1. homogeneous gas-phase protolytic reaction between SnCl₂ and CH₃OH producing Sn(CH₃O)Cl and HCl: CCSD(T)//ωB97X-D3(BJ) ΔH_rxn at 298 K 43.7 kJ/mol